HSEsol gives a (112̄0)-oriented V₄InAlC₂ surface (P6̄m2) (d_slab = 7.3 Å) a calculated band gap E_g of 0.0 eV.
PBEsol gives a (101̄1)-oriented Nb₁₀Ge₇ surface (P3̄1m) (d_slab = 8.4 Å) a calculated band gap E_g of 0.0 eV.
HSE06 gives the (010) surface of Pb2HgO2Cl2 (C2/m) (5.8 Å film) a calculated band gap E_g of 3.5 eV.
r²SCAN gives a (010)-oriented M-type gadolinium tantalate surface (d_slab = 5.5 Å) a calculated band gap E_g of 3.9 eV.
LDA gives a (100)-oriented cobalt digermanide surface (C2/m) (d_slab = 14.4 Å) a calculated band gap E_g of 0.0 eV. In experiments on bulk CoGe2 (phase not stated), the band gap is 0 eV (metallic, no gap).
r2SCAN+D4 gives a (010)-oriented LiCaGaN₂ surface (P2₁/c) (d_slab = 6.9 Å) a calculated band gap E_g of 2.0 eV.
HSE06 predicts that a (010)-oriented FeCo₆Ga₅ surface (Cmmm) (d_slab = 18.1 Å) has a calculated band gap E_g of 0.0 eV.
evGW0@PBEsol predicts that K₃GaH₆ (Fm3̄m) has a calculated band gap E_g of 3.8 eV.
LDA gives a (110)-oriented Ba₂Ca₃Ag₂ surface (C2/m) (d_slab = 12.6 Å) a calculated band gap E_g of 0.0 eV.
HSE12+SOC predicts that a (0001)-oriented film of MgAg₃In₃ (about 11 Å thick, orientation given in the ordered crystal's axes, with tin in place of the outermost indium) has a calculated band gap E_g of 0.0 eV.
HSE06 gives ScZr₂Zn₅ (I4/mmm) a calculated band gap E_g of 0.0 eV.
HISS predicts that the (100) surface of CsTl2NbTe4 (I-42m) (16.4 Å film) has a calculated band gap E_g of 2.1 eV.